Calculated properties

Formula  Symmetry  Method  Theoretical minimum vertical band gap [eV]
CdScS2Cl  P2/m  LDA  0.981